HSE predicts that ordered Ga₀.₅Al₀.₅Sb (I4̄2d) has a lattice constant a of 6.155 Å, a lattice constant c of 12.31 Å, a density of 4.845 g/cm³, a mean distance to the nearest neighbour of 2.663 Å and a shortest distance between two atoms of 2.660 Å.

GGA-PBEsol gives Mg₆Nb₄O₁₅F (Cm) a lattice constant a of 11.64 Å, a lattice constant b of 6.133 Å and a lattice constant c of 10.36 Å.

r²SCAN gives substitutional Ni on the Rh site in MgFeRhPt (F4̄3m) (substituted fraction x = 1/8) a lattice constant a of 6.103 Å, a mean distance from the doped site to its 8 nearest neighbours of 2.610 Å and a change in volume per atom of -0.554 %.

r2SCAN+D3(BJ) gives substitutional In on the Pt site (site 3 of 3) in TiPt₃SSe₇ (Cm) (substituted fraction x = 1/6) a lattice constant a of 22.59 Å, a lattice constant b of 3.688 Å, a lattice constant c of 6.402 Å, a mean distance from the doped site to its 6 nearest neighbours of 2.669 Å and a change in volume per atom of -0.428 %.

r2SCAN+D3(BJ) gives Cl substituting for Se (site 2 of 4) in WMo3Se8 (P-6m2) (4.17% Cl) a lattice constant a of 3.297 Å, a lattice constant c of 25.97 Å, a mean distance from the doped site to its 3 nearest neighbours of 2.503 Å and a change in volume per atom of -0.558 %.

r²SCAN gives substitutional C on the N site (site 8 of 8) in ordered W₁.₅Mo₁.₅CrN₄ (P3m1) (12.5% C doping) a lattice constant a of 2.820 Å, a lattice constant c of 22.33 Å, a mean distance from the doped site to its 6 nearest neighbours of 2.103 Å and a change in volume per atom of 0.264 %.

r²SCAN gives substitutional Au on the Cu site (site 1 of 2) in LaCu₆In₆ (C2/m) (substituted fraction x = 1/12) a lattice constant a of 10.76 Å, a lattice constant b of 9.382 Å, a lattice constant c of 5.446 Å, a mean distance from the doped site to its 10 nearest neighbours of 2.866 Å and a change in volume per atom of 1.392 %.

r²SCAN gives In5Ga3As5Sb3 (Cm) a lattice constant a of 7.494 Å, a lattice constant b of 4.326 Å and a lattice constant c of 28.55 Å.

r²SCAN gives BaIr (P6₃/mmc) a lattice constant a of 4.390 Å, a lattice constant c of 18.11 Å, a density of 7.243 g/cm³, a mean distance to the nearest neighbour of 2.916 Å and a shortest distance between two atoms of 2.534 Å.

HSE predicts that substitutional S on the F site (next to 2 Ni and 1 Zn) in SrNi₂ZnF₈ (Cmmm) (substituted fraction x = 1/32) has a lattice constant a of 6.844 Å, a lattice constant b of 7.188 Å, a lattice constant c of 6.592 Å, a mean distance from the doped site to its 3 nearest neighbours of 2.335 Å and a change in volume per atom of 2.123 %.

r²SCAN gives substitutional Cl on the F site (site 3 of 3) in SrCrF₅ (C2/c) (substituted fraction x = 1/20) a lattice constant a of 9.511 Å, a lattice constant b of 6.635 Å, a lattice constant c of 7.645 Å, a mean distance from the doped site to its nearest neighbour of 2.313 Å and a change in volume per atom of -0.266 %.

GGA-PBEsol gives substitutional Mn on the Fe site in Hf₂Fe₂Zn (P4/mbm) (substituted fraction x = 1/12) a lattice constant a of 6.327 Å, a lattice constant c of 3.798 Å, a mean distance from the doped site to its nearest neighbour of 2.034 Å and a change in volume per atom of 0.332 %.